Calculated properties

## monoclinic CoNi2B2 (space group C2/m, monoclinic)
r²SCAN results
ρ: 7.83 g/cm^3
E_hull (compound itself excluded from the hull): 47 meV per atom
E_coh per atom: 5.52 eV atom⁻¹
total DOS at the Fermi energy: 0.47 per eV per atom

## trigonal POF3 (phosphoryl fluoride) (space group P-3m1, trigonal)
HSE06 results
computed band gap: 8.01 eV

## BaIn2P2 (space group P21/m)
r2SCAN+rVV10 results
ΔH_f: -0.77 eV atom⁻¹

## orthorhombic YBO3 (yttrium borate) (space group Cmcm, orthorhombic)
r2SCAN+U results
magnetic moment per atom: 0.00 μB per atom

## monoclinic LiNbN2 (space group C2/c, monoclinic)
r2SCAN+rVV10 results
volume: 10.1 Å³ per atom

## tetragonal LaRuAgP2 (space group P4/nmm, tetragonal), non-spin-polarized
r²SCAN results
bulk modulus K: 95 GPa

## triclinic InHfTaO6 (space group P-1, triclinic)
r2SCANh results
computed band gap: 4.59 eV

## tetragonal Ti2O(PO4)2 (space group I4/m, tetragonal)
r²SCAN results
ρ: 2.20 g/cm^3
E_hull (compound itself excluded from the hull): 25 meV per atom
E_coh per atom: 6.03 eV atom⁻¹